monoclinic CoCu₂Au₃In₆ (P2/m) by DFT-r2SCAN → density of states within about 0.4 eV of the Fermi level 0.399 states/eV per atom
tetragonal trinickel silicide (P4/mmm), antimony replacing silicon, 25% Sb-doped, under +2% (001) epitaxial strain by DFT-PBEsol (remark: doubtful: the average over energy may be far from the value at the Fermi level itself, and can even change the other way) → density of states within about 0.4 eV of the Fermi level 0.536 states/eV per atom
(010) MnP-type platinum monogermanide surface, 7.4 Å thick by DFT-PBE → density of states within about 0.4 eV of the Fermi level 0.460 states/eV per atom
monoclinic Hf₂VTiSi₄ (Pm), scandium replacing vanadium, 1/4 substitution by DFT-r2SCAN → density of states within about 0.4 eV of the Fermi level 0.388 states/eV per atom
rhombohedral ordered Hf₀.₆Ti₀.₄N (R3̄m), carbon replacing nitrogen (site 2 of 3), 20% C doping by DFT-PBE → density of states within about 0.4 eV of the Fermi level 0.362 states/eV per atom
rock-salt niobium monocarbide, neutral nitrogen interstitial, 32-site supercell by DFT-PBE → density of states within about 0.4 eV of the Fermi level 0.335 states/eV per atom
tetragonal Ta₃Hf₂C₅ (I4/mmm) by DFT-PBEsol → density of states within about 0.4 eV of the Fermi level 0.276 states/eV per atom
FeB-type zirconium monosilicide, aluminum replacing silicon, 6.25% Al-doped, under -1.6% (001) epitaxial strain by DFT-PBE → density of states within about 0.4 eV of the Fermi level 0.304 states/eV per atom
RuSi (R-3m) by DFT-PBE → density of states within about 0.4 eV of the Fermi level 0.154 states/eV per atom
cubic ordered K₀.₂₅Li₀.₇₅ (Fm3̄m) by DFT-PBEsol → density of states within about 0.4 eV of the Fermi level 0.613 states/eV per atom, Drude plasma energy (mean over directions) 4.970 eV, resistivity times mean free path, ρλ (mean over directions) 14.41 10⁻¹⁶ Ω m²
cubic Mn₃Ge (Pm3̄m) by DFT-PBE → density of states within about 0.4 eV of the Fermi level 1.053 states/eV per atom, spin polarisation near the Fermi level 49.94 %, largest spin moment on one atom 1.655 μB [measured: Mn3Ge (D0_19, P63/mmc): ordered moment 2.4 μB (for Mn, 77 K, composition Mn3.4Ge)]
rhombohedral Ti₅Nb₂C₃N₄ (R3m), oxygen replacing nitrogen (site 4 of 4), 8.33% O doping by DFT-PBE → density of states within about 0.4 eV of the Fermi level 0.353 states/eV per atom
moncheite (platinum ditelluride) by DFT-PBE → density of states within about 0.4 eV of the Fermi level 0.377 states/eV per atom
cubic HfTa₃C₄ (Pm3̄m) by DFT-PBEsol → density of states within about 0.4 eV of the Fermi level 0.318 states/eV per atom
Hf2CN (P4/mmm), H substituting for N, 1 in 8 by DFT-r2SCAN → density of states within about 0.4 eV of the Fermi level 0.224 states/eV per atom
rhombohedral BiRuO₃ (R3c), neutral bismuth-on-ruthenium antisite defect, 30-site supercell by DFT-PBE → density of states within about 0.4 eV of the Fermi level 0.474 states/eV per atom
SnPbSi4C3Ge3 (Cm) by PBEsol+D3(BJ) → density of states within about 0.4 eV of the Fermi level 0.238 states/eV per atom
cubic LiMg₂Ag (Fm3̄m) by DFT-PBE → density of states within about 0.4 eV of the Fermi level 0.326 states/eV per atom
orthorhombic Hf₃Si₃P₈ (Imm2), neutral phosphorus self-interstitial, 28-site supercell by DFT-r2SCAN → density of states within about 0.4 eV of the Fermi level 0.318 states/eV per atom
Sn5Si9 (Cm) by DFT-PBE → density of states within about 0.4 eV of the Fermi level 0.070 states/eV per atom
cubic ordered Sn₀.₃₇₅Si₀.₁₂₅Ge₀.₅ (P4̄3m), gallium replacing silicon, 1/4 substitution by PBE+D3(BJ) (remark: doubtful) → density of states within about 0.4 eV of the Fermi level 0.121 states/eV per atom
niobium disulfide, neutral niobium-on-sulfur antisite defect in a sheet, 36-site supercell by DFT-r2SCAN → density of states within about 0.4 eV of the Fermi level 0.567 states/eV per atom
monoclinic Hf₂Zr₃NbN₆ (P2/m), oxygen replacing nitrogen (next to 1 Hf, 1 Nb and 4 Zr), 1/12 substitution by DFT-PBEsol → density of states within about 0.4 eV of the Fermi level 0.327 states/eV per atom
cubic ordered Ta₀.₅Nb₀.₅Co₂ (F4̄3m), zinc replacing cobalt, 1/16 substitution by DFT-PBEsol → density of states within about 0.4 eV of the Fermi level 1.393 states/eV per atom
η-AuSn₄ (Ccce) by PBE+D3 → density of states within about 0.4 eV of the Fermi level 0.416 states/eV per atom
WVS4 (P-6m2) by DFT-PBE → density of states within about 0.4 eV of the Fermi level 0.270 states/eV per atom, spin polarisation near the Fermi level -23.03 %, largest spin moment on one atom 0.920 μB
cubic ZnCdNi₄O₈ (F4̄3m) by DFT-PBEsol → density of states within about 0.4 eV of the Fermi level 0.529 states/eV per atom, spin polarisation near the Fermi level 77.72 %, largest spin moment on one atom 0.741 μB
orthorhombic TaNbAsP (Imm2), zirconium replacing niobium, 1/9 substitution by DFT-PBEsol → density of states within about 0.4 eV of the Fermi level 0.252 states/eV per atom
monoclinic ordered Hf₀.₆Zr₀.₄N (C2/m), tantalum replacing zirconium, 1/6 substitution by DFT-PBE → density of states within about 0.4 eV of the Fermi level 0.329 states/eV per atom
C14 CaMg₂ by DFT-PBE → density of states within about 0.4 eV of the Fermi level 0.606 states/eV per atom
rhombohedral Co₂Cr₃FeO₈ (R3̄m) by DFT-PBE (remark: not the ground state; doubtful) → density of states within about 0.4 eV of the Fermi level 0.478 states/eV per atom, spin polarisation near the Fermi level -23.45 %
cubic Laves phase LuAl₂ (Fd3̄m), strontium replacing lutetium, 1/8 substitution by DFT-PBEsol → density of states within about 0.4 eV of the Fermi level 0.491 states/eV per atom